{"compound": "a free-standing (-101) film of 8 cation layers cut from monoclinic (P21/c) HfO2", "system": "with 2 H2O taken up on each face per 35 Å² cell", "method": "one-shot HSE06 on r2SCAN+rVV10 orbitals and geometries", "remark": "not checked against measurements; sensitive to the arrangement of H; the k-mesh can miss a band edge", "ionisation energy (mean of both faces) [eV]": 7.30, "electron affinity (mean of both faces) [eV]": 1.44, "calculated band gap (counting any surface states) [eV]": 5.86}
{"compound": "slab model of the orthorhombic Pca21 Hf₀.₅Zr₀.₅O₂ (111) surface (free-standing, 5 cation layers)", "system": "polar axis c, Hf and Zr in alternate planes, with 2 H2O taken up on each face per 45 Å² cell", "method": "one-shot HSE06 on r2SCAN+rVV10 orbitals and geometries", "remark": "this method missed its lab check; sensitive to the arrangement of H; the k-mesh can miss a band edge", "ionisation energy (from the bulk band edge, polarization's positive face) [eV]": 7.24, "ionisation energy (from the bulk band edge, polarization's negative face) [eV]": 8.67}
{"compound": "freestanding ZrO₂ membrane with (100) faces and 6 cation layers, derived from the monoclinic P21/c polymorph", "system": "at +3% biaxial strain, bare", "method": "r2SCAN+rVV10", "remark": "not checked against measurements; the k-mesh can miss a band edge", "ionisation energy (mean of both faces) [eV]": 7.59, "electron affinity (mean of both faces) [eV]": 3.72, "calculated band gap (counting any surface states) [eV]": 3.87}